ordered Al0.5Ga0.5Sb0.5As0.5 (Cm) by LAK -> effective mass of electrons 0.10 m_0
rutile titanium(IV) oxide, shear strain of +2.25% between the [100] and [001] directions by PW91 (remark: doubtful) -> effective mass of electrons 0.84 m_0; vs measured: unstrained TiO2 (anatase, I41/amd): electron mass = 1 m_e (approximate)
TaNbO5 (Pm), +2% [100] uniaxial strain, lateral dimensions fixed by DFT-PBEsol (remark: doubtful) -> effective mass of electrons 0.69 m_0
ordered CaTi0.5Zr0.5O3 (P4/mmm) by DFT (r2SCAN) -> effective mass of electrons 0.64 m_0
ordered In0.5Al0.5N (Cm), under uniaxial strain of +3.6% in the [010] direction by PBE+D3 -> effective mass of electrons 0.17 m_0
ordered In0.25Ga0.75Se0.5S0.5 (P3m1) by PBE+D4 -> effective mass of electrons 0.14 m_0
SnGeSi2O8 (C2), +0.8% uniaxial strain along [100] by r2SCAN+rVV10 -> effective mass of electrons 0.54 m_0
ordered Sn0.5Ge0.5Se (Pmn2_1), ε_biax = +1.6% in the (010) plane by SCAN -> effective mass of electrons 0.30 m_0
Sc2Ge2Te5 (P-3m1), under uniaxial strain of +1% in the [11-20] direction by DFT (LDA) (remark: doubtful) -> effective mass of electrons 0.45 m_0
Hf2Si2SO7 (Cm) by DFT-PBE (remark: doubtful) -> effective mass of electrons 1.73 m_0
AgCuBr2 (P3m1), +1.5% biaxial strain in the (0001) plane by PW91 -> effective mass of electrons 0.15 m_0
Y3In4N7 (C2/m) by DFT-PBEsol -> effective mass of electrons 0.16 m_0
GaAl2N3 (Immm) by DFT (LDA) -> effective mass of electrons 0.38 m_0
ordered In0.5GaAl0.5O3 (Cm), -3% [100] uniaxial strain, lateral dimensions fixed by DFT-PBE -> effective mass of electrons 0.25 m_0
B2NP (Amm2), at 1 GPa by rVV10 -> effective mass of electrons 0.45 m_0
Ge2N2O (Cc), under uniaxial strain of +0.5% in the [010] direction by optB86b-vdW -> effective mass of electrons 0.31 m_0
Mg3Al2N4 (C2/c), +2.4% uniaxial strain along [100] by DFT (r2SCAN) -> effective mass of electrons 0.29 m_0
LiH2OCl (Cmcm), ε_biax = +0.75% in the (100) plane by DFT (r2SCAN) -> effective mass of electrons 0.47 m_0
AlB3N3As (Pmm2) by MS2 (remark: doubtful) -> effective mass of electrons 0.59 m_0
ordered Zr0.6Ti0.4O2 (I4/mmm) by r2SCAN+rVV10 -> effective mass of electrons 2.10 m_0
beta-Si3N4 (P63/m), +2% biaxial strain in the (0001) plane by GFN1-xTB (tight binding) -> effective mass of electrons 1.23 m_0; vs measured: Si3N4 (amorphous): electron mass = 0.5 m_e (film, approximate value)
Ca2H3PO6 (P-62m) by DFT (LDA) -> effective mass of electrons 0.47 m_0
alpha-sodium aluminum dioxide, under uniaxial strain of +0.5% in the [1-100] direction by DFT-PBEsol -> effective mass of electrons 0.39 m_0
ordered CsPbCl1.5I1.5 (Pmm2), at 1.5 GPa by DFT-PBEsol -> effective mass of electrons 0.23 m_0
HfCl4 (hafnium(IV) chloride) (P2/c), under uniaxial strain of -1% in the [001] direction by GLLB-SC -> effective mass of electrons 2.44 m_0
SnSi4C5 (P3m1) by DFT-PBE -> effective mass of electrons 0.35 m_0
YAl5N6 (C2/m) by DFT-PBE -> effective mass of electrons 0.38 m_0
Al2ScN3 (P3m1), +4.5% uniaxial strain along [1-100] by DFT-PBEsol -> effective mass of electrons 0.79 m_0
LaBiAl2O6 (I-42m) by DFT-PBEsol -> effective mass of electrons 0.29 m_0
Li4NCl (R-3m), ε_biax = -3% in the (0001) plane, all other strains zero by WC -> effective mass of electrons 0.41 m_0
ordered SnS0.5Se0.5, isolated sheet by DFT-PBE (remark: doubtful) -> effective mass of electrons 0.16 m_0
SnSi5C6 (P3m1) by PW91 -> effective mass of electrons 0.45 m_0